First-principles data

At the DFT-r2SCAN level, hexagonal C2 Hf4 Sn1 Te1 (P-6m2, hexagonal) shows a width of the hyperbolic frequency range of 0.00 eV and an avg. Im ε_inter for λ from 800 to 2500 nm of 29.

According to DFT-r2SCAN, hexagonal Ta4Co3 intermetallic (P6/mmm, hexagonal) has a log-log slope of magnetic moment versus volume of 3.43 and a bulk modulus (K) of 216 GPa.

According to DFT-r2SCAN, monoclinic RhIrAl4 intermetallic (C2/m, monoclinic) has a Rh-4d N(E_F) per eV per Rh atom of 0.24, an Ir-5d N(E_F) per eV per Ir atom of 0.26 and an Al-3p N(E_F) per eV per Al atom of 0.13.

According to DFT-r2SCAN, tetragonal Mg5Rh4Ir intermetallic (P4/mmm, tetragonal) has an ε_2^inter(0.5 eV) of 38, an ε_2^inter(0.75 eV) of 19, an ε_2^inter(1 eV) of 9.6, an ε_2^inter(1.25 eV) of 7.2, an ε_2^inter(1.5 eV) of 7.8 and an ε_2^inter(2 eV) of 8.5.